Computed values

formula  space group  method  formation energy [eV per atom]
MgZn₂SSe₂  I4̄m2  optB88-vdW  -1.05